{"formula": "ZnCrF6", "sg": "R-3, #148", "case": "uniaxially strained by -1.2% along [0001]", "xc": "mBJ", "magnetic moment [μB/atom]": 0.2}
{"formula": "MnAl (manganese aluminum)", "sg": "Pm-3m, #221", "case": "+1.6% (110) biaxial strain", "xc": "LDA", "magnetic moment [μB/atom]": 0.9}
{"formula": "MgMnTeO6", "sg": "P312, #149", "xc": "mBEEF", "remark": "not the ground state", "magnetic moment [μB/atom]": 0.3}
{"formula": "BaIrF6 (barium hexafluoroiridate(IV))", "sg": "R-3m, #166", "case": "+1.5% biaxial strain parallel to (11-20), zero out-of-plane strain", "xc": "LDA", "magnetic moment [μB/atom]": 0.1}
{"formula": "NiC2N2SeS", "sg": "Cm, #8", "case": "uniaxially strained by +3% along [010]", "xc": "HISS", "magnetic moment [μB/atom]": 0.3}
{"formula": "MnAg2", "sg": "P4/nmm, #129", "xc": "optB88-vdW", "remark": "not the ground state", "magnetic moment [μB/atom]": 1.1}
{"formula": "VRhSb", "sg": "F-43m, #216", "case": "pressure: 2.5 GPa", "xc": "PBEsol", "magnetic moment [μB/atom]": 0.3}
{"formula": "Y3Fe2Mg", "sg": "P4/mmm, #123", "xc": "PBEsol", "remark": "doubtful", "magnetic moment [μB/atom]": 0.4}
{"formula": "HfCo3Zn2", "sg": "P4/mmm, #123", "xc": "HSEsol", "remark": "doubtful: the cell isn't fully relaxed", "magnetic moment [μB/atom]": 0.7}
{"formula": "AgMnInTe3", "sg": "P1", "xc": "HSE06", "magnetic moment [μB/atom]": 0.0}
{"formula": "B2 MnPd", "sg": "Pm-3m", "case": "+2.4% biaxial strain in the (001) plane, other dimensions held", "xc": "SCAN", "remark": "not the ground state", "magnetic moment [μB/atom]": 2.3}
{"formula": "MnSnF6", "sg": "Fm-3m, #225", "xc": "WC", "remark": "not the ground state", "magnetic moment [μB/atom]": 0.6}
{"formula": "CaFe2As2 (Ca122)", "sg": "P-3m1, #164", "xc": "MS-B86bl", "remark": "not the ground state", "magnetic moment [μB/atom]": 1.1}
{"formula": "Fe3GaSi2", "sg": "P6/mmm, #191", "case": "-0.8% (0001) biaxial strain", "xc": "r2SCAN", "magnetic moment [μB/atom]": 0.0}
{"formula": "MoW5Co2", "sg": "P-4m2", "xc": "PBEsol", "magnetic moment [μB/atom]": 0.3}
{"formula": "MnPd3", "sg": "Pm-3m, #221", "case": "lattice fixed to that of MnNi3", "xc": "revTPSS", "magnetic moment [μB/atom]": 1.0}
{"formula": "B20 MnSi", "sg": "P213", "case": "+2.25% biaxial strain in the (001) plane, other dimensions held", "xc": "PBEsol", "magnetic moment [μB/atom]": 0.5, "experiment": "unstrained MnSi (P213): saturation moment per atom 0.2 μB (below Curie temperature)"}
{"formula": "MgMnC2O6", "sg": "R-3, #148", "xc": "HSE06", "magnetic moment [μB/atom]": 0.5}
{"formula": "Fe2Pt3Mn", "sg": "C2/m, #12", "xc": "r2SCAN+rVV10", "remark": "not the ground state", "magnetic moment [μB/atom]": 1.9}
{"formula": "W2Co3Cu", "sg": "R-3m, #166", "xc": "HSEsol", "magnetic moment [μB/atom]": 1.1}
{"formula": "GdScO2", "sg": "R-3m, #166", "case": "pressure: 4 GPa", "xc": "LDA+U+SOC", "magnetic moment [μB/atom]": 1.7}
{"formula": "CrCo2", "sg": "Immm", "xc": "PBEsol", "magnetic moment [μB/atom]": 0.3}
{"formula": "TbRu2B2", "sg": "I4/mmm", "xc": "PBEsol", "magnetic moment [μB/atom]": 1.2}
{"formula": "Co4Si", "sg": "I4/m, #87", "xc": "HSE06", "magnetic moment [μB/atom]": 1.4}